{"formula": "Ti2NbN3", "sg": "Immm", "xc": "r²SCAN", "calculated band gap [eV]": 0.00}